## SrCu₂O₄ in Fmmm
r2SCAN+U results
K_0: 78 GPa

## CsInHf₇O₁₆ in P1
HSE results
calculated E_g: 5.92 eV

## Rb₂Na₂Se in R3̄m
r²SCAN results
mean atomic volume: 49.3 Å3/atom

## ordered Cd₀.₂₅Zn₀.₇₅Se in P4̄3m
HSE results
mean atomic volume: 24.5 Å3/atom

## CuMgS₂ in R3m
r2SCAN, for the best-conducting or the mean polarisation results
lowest plasmon energy (best-conducting or mean polarization): 2.16 eV

## CdSnTe₂ in P3m1
r2SCAN+rVV10 results
shear modulus of elasticity: 14 GPa
E: 37 GPa

## Ni₃V₂O₈ in Cmce, (1 1 0) facet
r2SCAN+U results
IP: 7.52 eV

## CuCdAl₃Sb₂Te₃ in Imm2
HSE results
calculated minimum direct band gap: 0.97 eV

## La₃Ge₆N₁₁ in P4bm
TASK results
TASK-calculated energy separation between the lowest direct gap and the fundamental gap: 0.00 eV

## Cu₂CdGeO₄ in P2/m
HSE06+D3 results
total magnetic moment per atom: 0.00 μB/atom

## Y₃Pt₃InSb₂ in Imm2
r²SCAN results
density: 9.26 g/cc
formation energy with respect to competing phases: 60 meV per atom
cohesion energy: 5.32 eV/atom
DOS at the Fermi level: 0.59 per eV per atom

## Sr₆CoAl₂Ta₃O₁₈ in Immm, (0 1 0) facet, treated as non-magnetic
r2SCAN+rVV10 results
E_surf: 1.77 J m⁻²

## Sr₁₈NiTi₆Ge₂O₃₆ in Fmmm
r²SCAN results
clamped-ion dielectric permittivity ε(∞): 4.69
wavenumber of the lowest optical phonon at the Γ point: 58 cm^-1
top of the phonon spectrum at Γ with the LO–TO correction applied: 826 cm^-1
static birefringence Δn(0): 3.47
ω_min of the polar optical modes: 108 cm^-1

## Sr₂CuBi in Fm3̄m, temperature: 300, bands: hse06, carriers: electrons, doping: 19
strained cells' levels (r2SCAN, without spin-orbit coupling) results
electron deformation potential: 3.1 eV

## Ti8C3N2 in C2/m
r²SCAN results
total magnetic moment per atom: 0.00 μB/atom

## Hf₂Ta₂O₉ in C2/c, temperature: 300, grain: 20
Boltzmann equation in the hybrid HSE06 results
direction-averaged lattice thermal conductivity κ_lat at room temperature from the HSE06 phonon BTE: 7.44 W/m·K
smallest eigenvalue of κ_lat (HSE06, phonon BTE, T = 300 K): 5.77 W/m·K
κ_L,max/κ_L,min at room temperature (HSE06, BTE): 1.59
average phonon linewidth as a percentage of frequency at room temperature from a BTE calculation at the HSE06 level: 1.70 %
HSE06 BTE fraction of phonon thermal conductivity arising from intermode tunneling at room temperature: 7.00 %
orientation-averaged phonon thermal conductivity at room temperature for a crystallite size of 20 nm, calculated with the HSE06 hybrid functional: 3.2 W/m·K